Computed values

Compound & Space group & Case & Method & Remark & Result \\
\hline
Rb$_{2}$ZnH$_{4}$ & Pnma & valence-band holes & HSE06 + SOC & - & absolute Seebeck coefficient S(T = 900 K) at doping level N = 1e+18 cm⁻³ 778 μV K⁻¹; absolute Seebeck coefficient S(T = 900 K) at doping level N = 1e+19 cm⁻³ 580 μV K⁻¹; absolute Seebeck coefficient S(T = 900 K) at doping level N = 1e+20 cm⁻³ 382 μV K⁻¹; absolute Seebeck coefficient S(T = 900 K) at doping level N = 1e+21 cm⁻³ 185 μV K⁻¹ \\
Rb$_{3}$(B$_{12}$H$_{12}$)Br & R$\bar{3}$m & CB electrons & HSE06 + SOC & - & absolute Seebeck coefficient S(T = 900 K) at doping level N = 1e+18 cm⁻³ -528 μV K⁻¹; absolute Seebeck coefficient S(T = 900 K) at doping level N = 1e+19 cm⁻³ -332 μV K⁻¹; absolute Seebeck coefficient S(T = 900 K) at doping level N = 1e+20 cm⁻³ -152 μV K⁻¹ \\
Ba$_{3}$In$_{2}$O$_{5}$Te & P4/mmm & CB electrons & r2SCAN + SOC & The undoped crystal's own electrons and holes change the coefficient by 10 μV/K or more up to 10¹⁹ per cm³ at 300 K, up to 10¹⁹ at 600 K and up to 10¹⁹ at 900 K, and the second set's often at heavier doping and lower temperature too. Those values hang on the gap, and on giving electrons and holes the same relaxation time. r2SCAN usually makes a gap too narrow. HSE06 gives these bands a gap of 0.42 eV & absolute Seebeck coefficient S(T = 900 K) at doping level N = 1e+18 cm⁻³ -66 μV K⁻¹; absolute Seebeck coefficient S(T = 900 K) at doping level N = 1e+19 cm⁻³ -79 μV K⁻¹; absolute Seebeck coefficient S(T = 900 K) at doping level N = 1e+20 cm⁻³ -90 μV K⁻¹ \\
Ba$_{2}$WS$_{5}$ & I4mm & CB electrons & r2SCAN + SOC & The undoped crystal's own electrons and holes change the coefficient by 10 μV/K or more up to 10¹⁸ per cm³ at 600 K and up to 10¹⁹ at 900 K, and the second set's often at heavier doping and lower temperature too. Those values hang on the gap, and on giving electrons and holes the same relaxation time. r2SCAN usually makes a gap too narrow. HSE06 gives these bands a gap of 1.20 eV & absolute Seebeck coefficient S(T = 900 K) at doping level N = 1e+18 cm⁻³ -91 μV K⁻¹; absolute Seebeck coefficient S(T = 900 K) at doping level N = 1e+19 cm⁻³ -391 μV K⁻¹; absolute Seebeck coefficient S(T = 900 K) at doping level N = 1e+20 cm⁻³ -261 μV K⁻¹; absolute Seebeck coefficient S(T = 900 K) at doping level N = 1e+21 cm⁻³ -100 μV K⁻¹ \\
Rb2KRhF6 & Fm-3m & holes & r2SCAN + SOC & The holes are so heavy that they may hop rather than move in bands, which the calculation assumes & absolute Seebeck coefficient S(T = 900 K) at doping level N = 1e+18 cm⁻³ 862 μV K⁻¹; absolute Seebeck coefficient S(T = 900 K) at doping level N = 1e+19 cm⁻³ 664 μV K⁻¹; absolute Seebeck coefficient S(T = 900 K) at doping level N = 1e+20 cm⁻³ 465 μV K⁻¹; absolute Seebeck coefficient S(T = 900 K) at doping level N = 1e+21 cm⁻³ 266 μV K⁻¹ \\
Mg$_{2}$B$_{24}$C & P$\bar{4}$n2 & valence-band holes & r2SCAN + SOC & - & absolute Seebeck coefficient S(T = 900 K) at doping level N = 1e+18 cm⁻³ 745 μV K⁻¹; absolute Seebeck coefficient S(T = 900 K) at doping level N = 1e+19 cm⁻³ 547 μV K⁻¹; absolute Seebeck coefficient S(T = 900 K) at doping level N = 1e+20 cm⁻³ 349 μV K⁻¹; absolute Seebeck coefficient S(T = 900 K) at doping level N = 1e+21 cm⁻³ 158 μV K⁻¹ \\
YZnGe & P6$_{3}$/mmc & valence-band holes & HSE06 + SOC & - & absolute Seebeck coefficient S(T = 900 K) at doping level N = 1e+18 cm⁻³ -18 μV K⁻¹; absolute Seebeck coefficient S(T = 900 K) at doping level N = 1e+19 cm⁻³ -18 μV K⁻¹; absolute Seebeck coefficient S(T = 900 K) at doping level N = 1e+20 cm⁻³ -18 μV K⁻¹; absolute Seebeck coefficient S(T = 900 K) at doping level N = 1e+21 cm⁻³ -19 μV K⁻¹ \\
BaSrTe$_{4}$ & P4/nbm & valence-band holes & HSE06 + SOC & - & absolute Seebeck coefficient S(T = 900 K) at doping level N = 1e+18 cm⁻³ 436 μV K⁻¹; absolute Seebeck coefficient S(T = 900 K) at doping level N = 1e+19 cm⁻³ 354 μV K⁻¹; absolute Seebeck coefficient S(T = 900 K) at doping level N = 1e+20 cm⁻³ 173 μV K⁻¹ \\
spinel Y$_{2}$MgSe$_{4}$ & - & valence-band holes & HSE06 + SOC & - & absolute Seebeck coefficient S(T = 900 K) at doping level N = 1e+18 cm⁻³ 674 μV K⁻¹; absolute Seebeck coefficient S(T = 900 K) at doping level N = 1e+19 cm⁻³ 476 μV K⁻¹; absolute Seebeck coefficient S(T = 900 K) at doping level N = 1e+20 cm⁻³ 281 μV K⁻¹; absolute Seebeck coefficient S(T = 900 K) at doping level N = 1e+21 cm⁻³ 111 μV K⁻¹ \\
Ca$_{3}$TeSe$_{2}$ & P$\bar{3}$m1 & CB electrons & r2SCAN + SOC & - & absolute Seebeck coefficient S(T = 900 K) at doping level N = 1e+18 cm⁻³ -637 μV K⁻¹; absolute Seebeck coefficient S(T = 900 K) at doping level N = 1e+19 cm⁻³ -439 μV K⁻¹; absolute Seebeck coefficient S(T = 900 K) at doping level N = 1e+20 cm⁻³ -246 μV K⁻¹; absolute Seebeck coefficient S(T = 900 K) at doping level N = 1e+21 cm⁻³ -86 μV K⁻¹ \\
HfZrO$_{4}$ & Cmmm & CB electrons & HSE06 + SOC & - & absolute Seebeck coefficient S(T = 900 K) at doping level N = 1e+18 cm⁻³ -762 μV K⁻¹; absolute Seebeck coefficient S(T = 900 K) at doping level N = 1e+19 cm⁻³ -564 μV K⁻¹; absolute Seebeck coefficient S(T = 900 K) at doping level N = 1e+20 cm⁻³ -367 μV K⁻¹; absolute Seebeck coefficient S(T = 900 K) at doping level N = 1e+21 cm⁻³ -187 μV K⁻¹ \\
WO$_{2}$F$_{2}$ & Pmc2$_{1}$ & valence-band holes & HSE06 + SOC & - & absolute Seebeck coefficient S(T = 900 K) at doping level N = 1e+18 cm⁻³ 715 μV K⁻¹; absolute Seebeck coefficient S(T = 900 K) at doping level N = 1e+19 cm⁻³ 517 μV K⁻¹; absolute Seebeck coefficient S(T = 900 K) at doping level N = 1e+20 cm⁻³ 318 μV K⁻¹; absolute Seebeck coefficient S(T = 900 K) at doping level N = 1e+21 cm⁻³ 122 μV K⁻¹ \\
Cu2SiS3 & Imm2 & electrons & r2SCAN + SOC & The undoped crystal's own electrons and holes change the coefficient by 10 μV/K or more up to 10¹⁹ per cm³ at 600 K and up to 10²⁰ at 900 K, and the second set's often at heavier doping and lower temperature too. Those values hang on the gap, and on giving electrons and holes the same relaxation time. r2SCAN usually makes a gap too narrow. HSE06 gives these bands a gap of 1.14 eV & absolute Seebeck coefficient S(T = 900 K) at doping level N = 1e+18 cm⁻³ -156 μV K⁻¹; absolute Seebeck coefficient S(T = 900 K) at doping level N = 1e+19 cm⁻³ -212 μV K⁻¹; absolute Seebeck coefficient S(T = 900 K) at doping level N = 1e+20 cm⁻³ -251 μV K⁻¹; absolute Seebeck coefficient S(T = 900 K) at doping level N = 1e+21 cm⁻³ -105 μV K⁻¹ \\
orthorhombic perovskite LaGaO$_{3}$ & - & CB electrons & r2SCAN + SOC & - & absolute Seebeck coefficient S(T = 900 K) at doping level N = 1e+18 cm⁻³ -541 μV K⁻¹; absolute Seebeck coefficient S(T = 900 K) at doping level N = 1e+19 cm⁻³ -344 μV K⁻¹; absolute Seebeck coefficient S(T = 900 K) at doping level N = 1e+20 cm⁻³ -161 μV K⁻¹; absolute Seebeck coefficient S(T = 900 K) at doping level N = 1e+21 cm⁻³ -41 μV K⁻¹ \\
double perovskite Sr$_{2}$CaMoO$_{6}$ & - & valence-band holes & r2SCAN + SOC & The holes are so heavy that they may hop rather than move in bands, which the calculation assumes & absolute Seebeck coefficient S(T = 900 K) at doping level N = 1e+18 cm⁻³ 906 μV K⁻¹; absolute Seebeck coefficient S(T = 900 K) at doping level N = 1e+19 cm⁻³ 708 μV K⁻¹; absolute Seebeck coefficient S(T = 900 K) at doping level N = 1e+20 cm⁻³ 510 μV K⁻¹; absolute Seebeck coefficient S(T = 900 K) at doping level N = 1e+21 cm⁻³ 312 μV K⁻¹ \\
V$_{2}$WO$_{8}$ & Cm & CB electrons & r2SCAN + SOC & - & absolute Seebeck coefficient S(T = 900 K) at doping level N = 1e+18 cm⁻³ -731 μV K⁻¹; absolute Seebeck coefficient S(T = 900 K) at doping level N = 1e+19 cm⁻³ -534 μV K⁻¹; absolute Seebeck coefficient S(T = 900 K) at doping level N = 1e+20 cm⁻³ -336 μV K⁻¹; absolute Seebeck coefficient S(T = 900 K) at doping level N = 1e+21 cm⁻³ -139 μV K⁻¹ \\
Ba$_{2}$GeS$_{4}$ & Pnma & valence-band holes & HSE06 + SOC & - & absolute Seebeck coefficient S(T = 900 K) at doping level N = 1e+18 cm⁻³ 735 μV K⁻¹; absolute Seebeck coefficient S(T = 900 K) at doping level N = 1e+19 cm⁻³ 537 μV K⁻¹; absolute Seebeck coefficient S(T = 900 K) at doping level N = 1e+20 cm⁻³ 342 μV K⁻¹; absolute Seebeck coefficient S(T = 900 K) at doping level N = 1e+21 cm⁻³ 162 μV K⁻¹ \\
AgCuGa2Te2Se2 & C2 & electrons & HSE06 + SOC & - & absolute Seebeck coefficient S(T = 900 K) at doping level N = 1e+18 cm⁻³ -376 μV K⁻¹; absolute Seebeck coefficient S(T = 900 K) at doping level N = 1e+19 cm⁻³ -196 μV K⁻¹; absolute Seebeck coefficient S(T = 900 K) at doping level N = 1e+20 cm⁻³ -103 μV K⁻¹ \\
Bi2MgO6 & P42/mnm & holes & HSE06 + SOC & - & absolute Seebeck coefficient S(T = 900 K) at doping level N = 1e+18 cm⁻³ 654 μV K⁻¹; absolute Seebeck coefficient S(T = 900 K) at doping level N = 1e+19 cm⁻³ 517 μV K⁻¹; absolute Seebeck coefficient S(T = 900 K) at doping level N = 1e+20 cm⁻³ 322 μV K⁻¹; absolute Seebeck coefficient S(T = 900 K) at doping level N = 1e+21 cm⁻³ 151 μV K⁻¹ \\
HgIn$_{2}$Se$_{4}$ & I$\bar{4}$ & valence-band holes & HSE06 + SOC & - & absolute Seebeck coefficient S(T = 900 K) at doping level N = 1e+18 cm⁻³ 677 μV K⁻¹; absolute Seebeck coefficient S(T = 900 K) at doping level N = 1e+19 cm⁻³ 480 μV K⁻¹; absolute Seebeck coefficient S(T = 900 K) at doping level N = 1e+20 cm⁻³ 292 μV K⁻¹; absolute Seebeck coefficient S(T = 900 K) at doping level N = 1e+21 cm⁻³ 134 μV K⁻¹ \\
two-layer pseudowollastonite (CaSiO$_{3}$) & - & valence-band holes & r2SCAN + SOC & - & absolute Seebeck coefficient S(T = 900 K) at doping level N = 1e+18 cm⁻³ 814 μV K⁻¹; absolute Seebeck coefficient S(T = 900 K) at doping level N = 1e+19 cm⁻³ 616 μV K⁻¹; absolute Seebeck coefficient S(T = 900 K) at doping level N = 1e+20 cm⁻³ 418 μV K⁻¹; absolute Seebeck coefficient S(T = 900 K) at doping level N = 1e+21 cm⁻³ 220 μV K⁻¹ \\
BaLa$_{2}$PtO$_{5}$ & P4/mbm & valence-band holes & HSE06 + SOC & - & absolute Seebeck coefficient S(T = 900 K) at doping level N = 1e+18 cm⁻³ 801 μV K⁻¹; absolute Seebeck coefficient S(T = 900 K) at doping level N = 1e+19 cm⁻³ 603 μV K⁻¹; absolute Seebeck coefficient S(T = 900 K) at doping level N = 1e+20 cm⁻³ 405 μV K⁻¹; absolute Seebeck coefficient S(T = 900 K) at doping level N = 1e+21 cm⁻³ 207 μV K⁻¹ \\
Cu$_{3}$AsO$_{4}$ & P$\bar{4}$3m & CB electrons & r2SCAN + SOC & The undoped crystal's own electrons and holes change the coefficient by 10 μV/K or more up to 10²¹ per cm³ at 300 K, up to 10²¹ at 600 K and up to 10²¹ at 900 K, and the second set's often at heavier doping and lower temperature too. Those values, of which some even have their sign reversed, hang on the overlap, and on giving electrons and holes the same relaxation time. r2SCAN can close a real gap. HSE06 gives these bands a gap of 0.36 eV & absolute Seebeck coefficient S(T = 900 K) at doping level N = 1e+18 cm⁻³ -24 μV K⁻¹; absolute Seebeck coefficient S(T = 900 K) at doping level N = 1e+19 cm⁻³ -24 μV K⁻¹; absolute Seebeck coefficient S(T = 900 K) at doping level N = 1e+20 cm⁻³ -25 μV K⁻¹; absolute Seebeck coefficient S(T = 900 K) at doping level N = 1e+21 cm⁻³ -32 μV K⁻¹ \\
WMo$_{2}$Te$_{6}$ & P3m1 & CB electrons & r2SCAN + SOC & The undoped crystal's own electrons and holes change the coefficient by 10 μV/K or more up to 10¹⁸ per cm³ at 600 K and up to 10¹⁹ at 900 K, and the second set's often at heavier doping and lower temperature too. Those values hang on the gap, and on giving electrons and holes the same relaxation time. r2SCAN usually makes a gap too narrow. HSE06 gives these bands a gap of 0.87 eV & absolute Seebeck coefficient S(T = 900 K) at doping level N = 1e+18 cm⁻³ -108 μV K⁻¹; absolute Seebeck coefficient S(T = 900 K) at doping level N = 1e+19 cm⁻³ -458 μV K⁻¹; absolute Seebeck coefficient S(T = 900 K) at doping level N = 1e+20 cm⁻³ -350 μV K⁻¹; absolute Seebeck coefficient S(T = 900 K) at doping level N = 1e+21 cm⁻³ -162 μV K⁻¹ \\
InSeS & P2$_{1}$/c & CB electrons & r2SCAN + SOC & - & absolute Seebeck coefficient S(T = 900 K) at doping level N = 1e+18 cm⁻³ -641 μV K⁻¹; absolute Seebeck coefficient S(T = 900 K) at doping level N = 1e+19 cm⁻³ -443 μV K⁻¹; absolute Seebeck coefficient S(T = 900 K) at doping level N = 1e+20 cm⁻³ -249 μV K⁻¹; absolute Seebeck coefficient S(T = 900 K) at doping level N = 1e+21 cm⁻³ -82 μV K⁻¹ \\
monoclinic Ba$_{2}$BiTaO$_{6}$ & - & valence-band holes & r2SCAN + SOC & - & absolute Seebeck coefficient S(T = 900 K) at doping level N = 1e+18 cm⁻³ 660 μV K⁻¹; absolute Seebeck coefficient S(T = 900 K) at doping level N = 1e+19 cm⁻³ 463 μV K⁻¹; absolute Seebeck coefficient S(T = 900 K) at doping level N = 1e+20 cm⁻³ 271 μV K⁻¹; absolute Seebeck coefficient S(T = 900 K) at doping level N = 1e+21 cm⁻³ 115 μV K⁻¹ \\
stannite Cu2ZnGeSe4 & I-42m & electrons & r2SCAN + SOC & The undoped crystal's own electrons and holes change the coefficient by 10 μV/K or more up to 10¹⁸ per cm³ at 300 K, up to 10¹⁹ at 600 K and up to 10²⁰ at 900 K, and the second set's often at heavier doping and lower temperature too. Those values hang on the gap, and on giving electrons and holes the same relaxation time. r2SCAN usually makes a gap too narrow. HSE06 gives these bands a gap of 0.73 eV & absolute Seebeck coefficient S(T = 900 K) at doping level N = 1e+18 cm⁻³ -77 μV K⁻¹; absolute Seebeck coefficient S(T = 900 K) at doping level N = 1e+19 cm⁻³ -111 μV K⁻¹; absolute Seebeck coefficient S(T = 900 K) at doping level N = 1e+20 cm⁻³ -153 μV K⁻¹ \\
K$_{4}$I$_{2}$O$_{9}$ & P6$_{3}$/mmc & CB electrons & r2SCAN + SOC & - & absolute Seebeck coefficient S(T = 900 K) at doping level N = 1e+18 cm⁻³ -590 μV K⁻¹; absolute Seebeck coefficient S(T = 900 K) at doping level N = 1e+19 cm⁻³ -392 μV K⁻¹; absolute Seebeck coefficient S(T = 900 K) at doping level N = 1e+20 cm⁻³ -202 μV K⁻¹; absolute Seebeck coefficient S(T = 900 K) at doping level N = 1e+21 cm⁻³ -55 μV K⁻¹ \\
CdZn$_{2}$S$_{3}$ & Cc & CB electrons & HSE06 + SOC & - & absolute Seebeck coefficient S(T = 900 K) at doping level N = 1e+18 cm⁻³ -428 μV K⁻¹; absolute Seebeck coefficient S(T = 900 K) at doping level N = 1e+19 cm⁻³ -237 μV K⁻¹; absolute Seebeck coefficient S(T = 900 K) at doping level N = 1e+20 cm⁻³ -86 μV K⁻¹ \\
HgSnS & P3m1 & valence-band holes & HSE06 + SOC & - & absolute Seebeck coefficient S(T = 900 K) at doping level N = 1e+18 cm⁻³ -5 μV K⁻¹; absolute Seebeck coefficient S(T = 900 K) at doping level N = 1e+19 cm⁻³ 344 μV K⁻¹; absolute Seebeck coefficient S(T = 900 K) at doping level N = 1e+20 cm⁻³ 245 μV K⁻¹; absolute Seebeck coefficient S(T = 900 K) at doping level N = 1e+21 cm⁻³ 88 μV K⁻¹ \\
CaP & P-62m & electrons & HSE06 + SOC & - & absolute Seebeck coefficient S(T = 900 K) at doping level N = 1e+18 cm⁻³ -632 μV K⁻¹; absolute Seebeck coefficient S(T = 900 K) at doping level N = 1e+19 cm⁻³ -485 μV K⁻¹; absolute Seebeck coefficient S(T = 900 K) at doping level N = 1e+20 cm⁻³ -297 μV K⁻¹; absolute Seebeck coefficient S(T = 900 K) at doping level N = 1e+21 cm⁻³ -143 μV K⁻¹ \\
Ba$_{2}$Mg$_{2}$Sb$_{3}$ & C2/m & valence-band holes & r2SCAN + SOC & The undoped crystal's own electrons and holes change the coefficient by 10 μV/K or more up to 10¹⁸ per cm³ at 600 K and up to 10¹⁹ at 900 K, and the second set's often at heavier doping and lower temperature too. Those values hang on the gap, and on giving electrons and holes the same relaxation time. r2SCAN usually makes a gap too narrow. HSE06 gives these bands a gap of 0.68 eV & absolute Seebeck coefficient S(T = 900 K) at doping level N = 1e+18 cm⁻³ 66 μV K⁻¹; absolute Seebeck coefficient S(T = 900 K) at doping level N = 1e+19 cm⁻³ 204 μV K⁻¹; absolute Seebeck coefficient S(T = 900 K) at doping level N = 1e+20 cm⁻³ 198 μV K⁻¹; absolute Seebeck coefficient S(T = 900 K) at doping level N = 1e+21 cm⁻³ 32 μV K⁻¹ \\